Simulation summary

formula; method; remark; result
elementary step WOF4(ads) + Si(ads) → WOF3(ads) + SiF(ads) on tetragonal WSi2(112) with Si termination; rev-vdW-DF2; -; "W-F distance in the transition state (breaking bond) 2.06 Å; F-Si distance in the transition state (forming bond) 2.01 Å; magnitude of the transition state's imaginary frequency (rigid slab) 116 cm-1; net Bader charge on the adsorbate in the transition state -0.05 e; zero-point correction to the forward barrier -0.02 eV"
the reaction WF5* → WF4* + F* on W(110); rev-vdW-DF2; the saddle is mainly another motion than the bond's breaking; "W-F distance in the transition state (breaking bond) 2.09 Å; magnitude of the transition state's imaginary frequency (rigid slab) 60 cm-1; net Bader charge on the adsorbate in the transition state -1.43 e; zero-point correction to the forward barrier 0.00 eV"